{"compound": "surface reaction SiH2Cl2(ad) → SiH2Cl(ad) + Cl(ad) on the Si termination of C54-TiSi2(111) in the presence of 17.6 preadsorbed Ti atoms per nm²", "system": "surface cell area 1.36 nm²", "method": "RPBE//rev-vdW-DF2", "remark": "the program warned about an electronic state; no saddle, as the path falls straight to the products; a reactant or product has no intact minimum; further bonds break past the saddle", "maximum energy along the proposed reaction path, relative to the gas-phase reactant [eV]": -0.04}
{"compound": "otherwise clean Si(001)-(2×1) with a Ge top layer", "system": "reaction AsH2* → AsH* + H* (decomposition of an adsorbed fragment; the group's H moves to a surface Ge atom that is three or more bonds from its site, and its As atom bonds to a surface Ge atom that is two bonds from its site) at the two atoms of one dimer (Ge-AsH2 and Ge-H), 2.36 nm² surface cell", "method": "rev-vdW-DF2//r2SCAN+rVV10", "remark": "r2SCAN+rVV10 missed its lab check on barriers; a lower path may exist; other bonds change too; the saddle covers only part of the step", "activation energy [eV]": 1.84}
{"compound": "hydroxylated m-HfO2(-111) with terminal and bridging OH coverages of 2.3 and 2.3 nm⁻²", "system": "surface Hf atom (bonded to 6 O, and to Cl of the adsorbate; 1.7 Å below the adsorbate-free surface's top heavy atom; one of 2 alike) beside the adsorbed product of the step O-H* + HfCl4 → O-HfCl3* + HCl, coverage = 0.76/nm2", "method": "r2SCAN+rVV10", "remark": "the product may have lower forms", "shortest Hf–O bond length [Å]": 1.99, "largest bond length d(Hf–O) [Å]": 2.27, "length of the Hf-Cl bond to the adsorbed species [Å]": 2.69}
{"compound": "gaseous BH2(NHtBu)", "system": "name: (tert-butylamino)borane", "method": "binary-encounter-Bethe (BEB) theory on Hartree-Fock orbitals with an ωB97M-V threshold", "remark": "not checked against measurements", "maximum of the total ionization cross section σ_ion(E) for electron collisions [Å²]": 15.0, "incident electron energy at maximum ionization cross section [eV]": 76}
{"compound": "*C2H6 → *C2H5 + *H over Rh(111)", "method": "r2SCAN+rVV10//rev-vdW-DF2", "remark": "not checked against measurements; the slab's lower magnetic state isn't used", "ΔE of reaction with adsorbates at infinite separation [eV]": -0.09}
{"compound": "gas-phase ion-pair formation e⁻ + SnMe3(GeH3) → SnMe2(GeH3)⁺ + CH3⁻ + e⁻", "method": "r2SCAN-D4//ωB97X-D3(BJ)", "remark": "not checked against measurements", "thermodynamic threshold energy at 0 K [eV]": 9.27}
{"compound": "tetragonal (P42/nmc) phase of Hf0.5Zr0.5O2 doped with Al on 12.5% of cation sites, with 3.12% of the O sites vacant for charge compensation", "system": "in-plane lattice fixed to the polar phase's (001) plane at -2% biaxial strain, most stable orientation of this phase, one Hf14Zr14Al4O62 special quasirandom structure", "method": "r2SCAN+rVV10", "remark": "not checked against measurements; the tetragonal cell is distorted, and is tetragonal only on average", "average high-frequency dielectric constant ε_∞": 4.70}
{"compound": "a-In–Ga–Zn–O with cation ratio In:Ga:Zn = 5:1:6", "system": "O atom (bonded to 1 In, 1 Ga and 2 Zn; 3.71 Å from the defect) at an O vacancy (charge 0; the missing O was bonded to 2 In and 2 Zn; nearest metals In at 1.6 Å, Zn at 1.8 Å, Zn at 2.1 Å, In at 2.3 Å and Ga at 3.7 Å)", "method": "HSE06 on r2SCAN geometries", "remark": "such values missed their lab check; a learned potential made the glass", "¹⁷O C_Q [MHz]": 3.69}